Calculated properties

heavily Ta-doped α-Ga$_2$O$_3$ (R-3c), [Ta] = 6.5×10²⁰ cm⁻³ (1.56% of Ga sites), periodic neutral dopants, r2SCAN lattice of the undoped material, dopant site symmetry 1, SOC not included | r2SCAN meta-GGA (remark: not checked against measurements; another form is close in energy, and other methods may prefer it) | Ta character of the CBM: 0.3 % | conduction-band-edge spin splitting ΔE$_c$ (minority − majority): 0.008 eV